Calculated properties

formula & space group & system & theory & remark & result \\
\hline
niobium silicide (NbSi2) & P6222 & vacancy-mediated sodium diffusion, substitutional on the Si site, paired with a Si vacancy, chemical potentials limited by the elemental phases or spontaneous vacancy formation, competing compounds neglected & PBEsol on r²SCAN geometries & the same calculation in r2SCAN missed its lab check; diffusion in real samples may be far faster & activation energy of diffusion with equilibrium vacancies, Nb-rich 2.55 eV; activation energy of diffusion with equilibrium vacancies, Si-rich 3.54 eV \\
AuAl2 & Fm-3m & Mg migration by the vacancy mechanism, on Al's site, paired with a vacancy of Al, rich limits set by the pure elements or spontaneous vacancies, ignoring other compounds & optB86b-vdW on r²SCAN geometries & the same calculation in r2SCAN missed its lab check; diffusion in real samples may be far faster & activation energy of diffusion with equilibrium vacancies, Au-rich 1.98 eV; activation energy of diffusion with equilibrium vacancies, Al-rich 2.64 eV \\
Al3Sc intermetallic & Pm-3m & vacancy-mediated potassium diffusion, substitutional on the Al site, paired with an Al vacancy, chemical potentials limited by the elemental phases or spontaneous vacancy formation, competing compounds neglected & r²SCAN & this method missed its lab check; diffusion in real samples may be far faster & activation energy of diffusion with equilibrium vacancies, Al-rich 2.43 eV; activation energy of diffusion with equilibrium vacancies, Sc-rich 1.77 eV \\
tantalum nitride (TaN) & P-62m & vacancy-mediated zinc diffusion, substitutional on the Ta site, paired with a Ta vacancy, chemical potentials limited by the elemental phases or spontaneous vacancy formation, competing compounds neglected & r²SCAN & this method missed its lab check; may not be converged with the cell's size; diffusion in real samples may be far faster & activation energy of diffusion with equilibrium vacancies, Ta-rich 6.85 eV; activation energy of diffusion with equilibrium vacancies, N-rich 4.15 eV \\
RuAl intermetallic & Pm-3m & vacancy-mediated titanium diffusion, solute Ti substituted for Ru plus an Ru vacancy as the starting pair, whose minimum-energy configuration has Ti on the Al site, rich conditions bounded by the pure elements or by vacancies forming spontaneously, ignoring competing phases & RPBE on r²SCAN geometries & the same calculation in r2SCAN missed its lab check; an upper bound; diffusion in real samples may be far faster & activation energy of diffusion with equilibrium vacancies, Ru-rich 3.52 eV; activation energy of diffusion with equilibrium vacancies, Al-rich 2.25 eV \\
hafnium boride (HfB2) & P6/mmm & vacancy-mediated tungsten diffusion, substitutional on the Hf site, paired with a Hf vacancy, chemical potentials limited by the elemental phases or spontaneous vacancy formation, competing compounds neglected & RPBE on r²SCAN geometries & the same calculation in r2SCAN missed its lab check; may not be converged with the cell's size; a lower path may be missing; diffusion in real samples may be far faster & activation energy of diffusion with equilibrium vacancies, Hf-rich 10.47 eV; activation energy of diffusion with equilibrium vacancies, B-rich 7.53 eV \\
Nb & Im-3m & vacancy-mediated antimony diffusion, occupying the Nb lattice site, associated with a missing Nb atom & RPBE on r²SCAN geometries & the same calculation in r2SCAN missed its lab check on differences between solutes & activation energy of diffusion with equilibrium vacancies 2.97 eV; extrinsic diffusion activation energy (fixed vacancy concentration) 0.36 eV \\
tungsten carbide (W2C) & P-31m & vacancy-mediated platinum diffusion, substitutional on the W site, paired with a W vacancy, chemical potentials limited by the elemental phases or spontaneous vacancy formation, competing compounds neglected & r²SCAN & this method missed its lab check; diffusion in real samples may be far faster & activation energy of diffusion with equilibrium vacancies, W-rich 4.00 eV; activation energy of diffusion with equilibrium vacancies, C-rich 3.96 eV \\
TiSi & Pnma & Si migration by the vacancy mechanism, self-diffusion, axes b < c < a, rich limits set by the pure elements or spontaneous vacancies, ignoring other compounds & optB86b-vdW on r²SCAN geometries & the same calculation in r2SCAN missed its lab check; diffusion in real samples may be far faster & activation energy of diffusion with equilibrium vacancies, Ti-rich 3.95 eV; activation energy of diffusion with equilibrium vacancies, Si-rich 5.50 eV \\
Zr & P63/mmc & vacancy-mediated magnesium diffusion, occupying the Zr lattice site, associated with a missing Zr atom & PBEsol on r²SCAN geometries & the same calculation in r2SCAN missed its lab check on differences between solutes & activation energy of diffusion with equilibrium vacancies 2.82 eV; extrinsic diffusion activation energy (fixed vacancy concentration) 0.64 eV \\
ZrB2 & P6/mmm & Pd migration by the vacancy mechanism, on Zr's site, paired with a vacancy of Zr, rich limits set by the pure elements or spontaneous vacancies, ignoring other compounds & RPBE on r²SCAN geometries & the same calculation in r2SCAN missed its lab check; may not be converged with the cell's size; diffusion in real samples may be far faster & activation energy of diffusion with equilibrium vacancies, Zr-rich 9.11 eV; activation energy of diffusion with equilibrium vacancies, B-rich 6.12 eV \\
W & Pm-3n & vacancy-mediated scandium diffusion, occupying the W lattice site, associated with a missing W atom & optB86b-vdW on r²SCAN geometries & the same calculation in r2SCAN missed its lab check on differences between solutes & activation energy of diffusion with equilibrium vacancies 6.38 eV; extrinsic diffusion activation energy (fixed vacancy concentration) 2.77 eV \\
ZrSi2 & Cmcm & W migration by the vacancy mechanism, on Zr's site, paired with a vacancy of Zr, axes c < a < b, rich limits set by the pure elements or spontaneous vacancies, ignoring other compounds & PBEsol on r²SCAN geometries & the same calculation in r2SCAN missed its lab check; an upper bound; diffusion in real samples may be far faster & activation energy of diffusion with equilibrium vacancies, Zr-rich 8.17 eV; activation energy of diffusion with equilibrium vacancies, Si-rich 5.89 eV \\
iridium oxide (IrO2) & P42/mnm & vacancy-mediated calcium diffusion, substitutional on the Ir site, paired with an Ir vacancy, chemical potentials limited by the elemental phases or spontaneous vacancy formation, competing compounds neglected & PBEsol on r²SCAN geometries & the same calculation in r2SCAN missed its lab check; a structure wasn't relaxed in its final electronic state; diffusion in real samples may be far faster & activation energy of diffusion with equilibrium vacancies, Ir-rich 7.47 eV; activation energy of diffusion with equilibrium vacancies, O-rich 4.81 eV \\
molybdenum silicide (MoSi2) & I4/mmm & vacancy-mediated manganese diffusion, substitutional on the Mo site, paired with a Mo vacancy, chemical potentials limited by the elemental phases or spontaneous vacancy formation, competing compounds neglected & r²SCAN & this method missed its lab check; may not be converged with the cell's size; an upper bound; a lower path may be missing; diffusion in real samples may be far faster & activation energy of diffusion with equilibrium vacancies, Mo-rich 10.16 eV; activation energy of diffusion with equilibrium vacancies, Si-rich 8.75 eV \\
niobium nitride (Nb4N3) & I4/mmm & vacancy-mediated chromium diffusion, substitutional on the Nb site, paired with a Nb vacancy, chemical potentials limited by the elemental phases or spontaneous vacancy formation, competing compounds neglected & RPBE on r²SCAN geometries & the same calculation in r2SCAN missed its lab check; diffusion in real samples may be far faster & activation energy of diffusion with equilibrium vacancies, Nb-rich 4.42 eV; activation energy of diffusion with equilibrium vacancies, N-rich 3.04 eV \\
zirconium carbide (ZrC) & Fm-3m & vacancy-mediated palladium diffusion, substitutional on the C site, paired with a C vacancy, chemical potentials limited by the elemental phases or spontaneous vacancy formation, competing compounds neglected & optB86b-vdW on r²SCAN geometries & the same calculation in r2SCAN missed its lab check; diffusion in real samples may be far faster & activation energy of diffusion with equilibrium vacancies, Zr-rich 3.01 eV; activation energy of diffusion with equilibrium vacancies, C-rich 4.19 eV \\
OsAl intermetallic & Pm-3m & vacancy-mediated indium diffusion, substitutional on the Al site, paired with an Al vacancy, chemical potentials limited by the elemental phases or spontaneous vacancy formation, competing compounds neglected & optB86b-vdW on r²SCAN geometries & the same calculation in r2SCAN missed its lab check; an upper bound; diffusion in real samples may be far faster & activation energy of diffusion with equilibrium vacancies, Os-rich 5.57 eV; activation energy of diffusion with equilibrium vacancies, Al-rich 6.31 eV \\
MoP & P-6m2 & Mg migration by the vacancy mechanism, on Mo's site, paired with a vacancy of Mo, rich limits set by the pure elements or spontaneous vacancies, ignoring other compounds & PBEsol on r²SCAN geometries & the same calculation in r2SCAN missed its lab check; a structure wasn't relaxed in its final electronic state; a saddle isn't fully relaxed; diffusion in real samples may be far faster & activation energy of diffusion with equilibrium vacancies, Mo-rich 6.31 eV; activation energy of diffusion with equilibrium vacancies, P-rich 4.79 eV \\
PtAl2 intermetallic & Fm-3m & vacancy-mediated gallium diffusion, substitutional on the Al site, paired with an Al vacancy, chemical potentials limited by the elemental phases or spontaneous vacancy formation, competing compounds neglected & optB86b-vdW on r²SCAN geometries & the same calculation in r2SCAN missed its lab check; diffusion in real samples may be far faster & activation energy of diffusion with equilibrium vacancies, Pt-rich 1.88 eV; activation energy of diffusion with equilibrium vacancies, Al-rich 3.21 eV \\
nickel silicide (Ni2Si) & Pnma & vacancy-mediated tin diffusion, Ni-site species + V_Ni pair, cell setting b < a < c, chemical-potential range cut off by elemental precipitation or spontaneous vacancies, stability against other compounds not imposed & PBEsol on r²SCAN geometries & the same calculation in r2SCAN missed its lab check; an upper bound; diffusion in real samples may be far faster & activation energy of diffusion with equilibrium vacancies, Ni-rich 2.26 eV; activation energy of diffusion with equilibrium vacancies, Si-rich 1.33 eV \\
titanium aluminum carbide (Ti2AlC) & P63/mmc & vacancy-mediated vanadium diffusion, begun from V on an Al site and an Al vacancy, lowest pair configuration with V relocated to an Ti site & RPBE on r²SCAN geometries & the same calculation in r2SCAN missed its lab check; an upper bound; diffusion in real samples may be far faster & E_a for diffusion, equilibrium c_v, vs. bulk Al 3.57 eV \\
tantalum nitride (Ta2N) & P-31m & vacancy-mediated magnesium diffusion, substitutional on the Ta site, paired with a Ta vacancy, chemical potentials limited by the elemental phases or spontaneous vacancy formation, competing compounds neglected & RPBE on r²SCAN geometries & the same calculation in r2SCAN missed its lab check; diffusion in real samples may be far faster & activation energy of diffusion with equilibrium vacancies, Ta-rich 5.84 eV; activation energy of diffusion with equilibrium vacancies, N-rich 4.66 eV \\
Ni2Al3 intermetallic & P-3m1 & vacancy-mediated ruthenium diffusion, substitutional on the Ni site, paired with a Ni vacancy, chemical potentials limited by the elemental phases or spontaneous vacancy formation, competing compounds neglected & optB86b-vdW on r²SCAN geometries & the same calculation in r2SCAN missed its lab check; the whole cell distorts, so it may depend on the cell's size; diffusion in real samples may be far faster & activation energy of diffusion with equilibrium vacancies, Ni-rich 4.42 eV; activation energy of diffusion with equilibrium vacancies, Al-rich 2.88 eV \\